Within rev-vdW-DF2, RuO(EtCp) adsorbed on Ru(0001) is found to have a minimum Ru(ads)-Ru(surf) bond distance of 2.45 Å, a nearest-neighbour O_ads–Ru_surf distance of 2.01 Å, a maximum C–C bond distance in the adsorbate of 1.52 Å, a d<sub>max</sub>(Ru-C) within the adsorbate of 2.27 Å and a Ru-O bond length of the adsorbed species of 2.02 Å.